When an isolated pair of neutral Rh and Os atoms (lowest electronic state found, relative to the separate atoms) is calculated with scalar-relativistic MP2 (remark: not checked against measurements; lacks spin-orbit coupling, which matters here; far from CCSD(T), as second order isn't enough), the interaction energy at a separation of 1.5 Å is 13.71 eV, the interaction energy at a separation of 1.6 Å is 5.624 eV and the interaction energy at a separation of 1.8 Å is -1.618 eV.

We ran DD-PBE0 on interstitial molecular N2 in amorphous indium zinc oxide (In:Zn = 5:1) (mean over positions adjacent to cavities, electron chemical potential at the CBM, measured from N2 gas) (remark: a learned potential made the glass; not checked against measurements; without dispersion) and found that its defect formation energy E^f[X^q] for q = 0 is 1.33 eV.

When the reaction Ru(EtCp)(dmpd) → Ru(EtCp)* + dmpd* (Ru(EtCp)(dmpd) = (2,4-dimethylpentadienyl)(ethylcyclopentadienyl)ruthenium) at a full inhibitor layer of pyridine (bound by pyridine → C5H4N* + ½ H2; 4.5 per nm²) on clean TiN(100) surface (cell footprint 1.78 nm²) is calculated with rev-vdW-DF2//r2SCAN+rVV10 (remark: not checked against measurements; from a constrained structure, not a true saddle; its electronic state is in doubt), the apparent activation energy relative to the separated reactants is 8.67 eV, the Ea from the adsorbed state is 9.22 eV and the shift of the transition-state energy by the inhibitor, inhibited less uninhibited surface, each at its best site is 8.30 eV.

When the reaction Hf-O-H* + GaMe3 → Hf-O-GaMe2* + CH4 (next cycle's ligand exchange; following O-H* + HfCl4 → O-HfCl3* + HCl and then O-HfCl3* + H2O → O-HfCl2(OH)* + HCl and then O-HfCl2(OH)* + H2O → O-HfCl(OH)2* + HCl and then O-HfCl(OH)2* + H2O → O-Hf(OH)3* + HCl; the grafted Hf is bonded to one O and one OH of the surface) on α-cristobalite SiO2(101) with 4.9 single silanols per nm² (1.63 nm² cell) is calculated with transition-state theory on rev-vdW-DF2//r2SCAN+rVV10 (remark: r2SCAN+rVV10 missed its lab check on barriers), the log k (base 10, s⁻¹) referenced to the adsorbed state, T = 300 °C is 6.7 and the log k (base 10, s⁻¹) referenced to the adsorbed state, T = 400 °C is 7.5.